Within HSE06 ΔSCF on r²SCAN geometries, amorphous In-Ga-Zn oxide (In:Ga:Zn = 1:2:1) (defect-free, quenched sample 6) (remark: such values missed their lab check; a learned potential made the glass) is found to have a shift in the average binding-energy separation (O 1s minus In 3d) with respect to crystalline In2O3 of 0.15 eV, a shift in mean XPS binding energy difference (O 1s − Ga 2p), referenced to crystalline β-phase Ga2O3 of -0.29 eV and a shift in the average binding-energy separation (O 1s minus Zn 2p) with respect to crystalline ZnO of -0.30 eV.

Within HSE06 ΔSCF on r²SCAN geometries, an amorphous oxide with a metal composition of In:Ga:Zn = 2:1:3 (pristine) (remark: such values missed their lab check; a learned potential made the glass) is found to have a Δ⟨BE(O 1s) − BE(In 3d)⟩ vs crystalline In2O3, max over 7 quenched samples of 0.11 eV, a run-to-run scatter (1σ, 7 melt-quench runs) of the change in average ΔEB(O 1s − In 3d) of 0.07 eV, a change in mean BE difference (O 1s minus Zn 2p) relative to crystalline ZnO, 7-sample quench average of -0.35 eV, a ΔΔE_B(O 1s − Zn 2p), atom-averaged, relative to crystalline ZnO, lowest of 7 quenched samples of -0.45 eV, a Δ⟨BE(O 1s) − BE(Zn 2p)⟩ vs crystalline ZnO, max over 7 quenched samples of -0.29 eV and a run-to-run scatter (1σ, 7 melt-quench runs) of the change in average ΔEB(O 1s − Zn 2p) of 0.06 eV.

amorphous In-Ga-Zn oxide (In:Ga:Zn = 2:3:1) (defect-free, quenched sample 4) was studied in r²SCAN ΔSCF (remark: such values missed their lab check; a learned potential made the glass), where its shift in the average binding-energy separation (O 1s minus In 3d) with respect to crystalline In2O3 equals 0.11 eV, its shift in mean XPS binding energy difference (O 1s − Ga 2p), referenced to crystalline β-phase Ga2O3 equals -0.17 eV and its shift in the average binding-energy separation (O 1s minus Zn 2p) with respect to crystalline ZnO equals -0.14 eV.

Within LAK ΔSCF on r²SCAN geometries, an amorphous oxide with a metal composition of In:Ga:Zn = 3:1:1 (defect-free quenched configuration #5) (remark: such values missed their lab check; a learned potential made the glass) is found to have a shift in the average binding-energy separation (O 1s minus In 3d) with respect to crystalline In2O3 of 0.05 eV, a shift in mean XPS binding energy difference (O 1s − Ga 2p), referenced to crystalline β-phase Ga2O3 of -0.39 eV and a shift in the average binding-energy separation (O 1s minus Zn 2p) with respect to crystalline ZnO of -0.50 eV.

Within HSE06 ΔSCF on r²SCAN geometries, amorphous InZnO_x (In/Zn = 2/1) (defect-free quenched configuration #7) (remark: such values missed their lab check; a learned potential made the glass) is found to have a shift in the average binding-energy separation (O 1s minus In 3d) with respect to crystalline In2O3 of -0.12 eV and a shift in the average binding-energy separation (O 1s minus Zn 2p) with respect to crystalline ZnO of -0.45 eV.